Calculated properties

rVV10 run on TiHfSSe3 in P3m1, at 0.5 GPa finished: volume = 23.1 Å³/atom
DFT-HSE06 run on Hg3MgS4 in I-42m, No. 121 finished: calculated band gap = 1.37 eV